Simulation summary

Q: What does MS-B86bl give for a neutral missing Ag atom (next to 6 Ag and 8 Sc) in Sc3CoAg2 in Cmmm, orthorhombic (relative to the pure elements, supercell of 36 atoms) (remark: doubtful: it includes the strain energy of another functional's geometry)?
A: The formation energy is 1.5 eV.

Q: What does DD-RSH-CAM give for the neutral Cl self-interstitial in Na2H4AlO4Cl in P4/nmm, tetragonal (48-atom simulation cell) (remark: doubtful)?
A: The calculated widest gap near the Fermi level is 5.321 eV.

Q: What does PBEsol+SOC give for CoNi2Cu in P4/mmm, tetragonal?
A: The net magnetic moment is 0.7 μB per atom.

Q: What does HSE06+D3 give for a freestanding sheet of InSbS in C2/m, monoclinic (1-layer)?
A: The calculated smallest direct gap is 2.588 eV.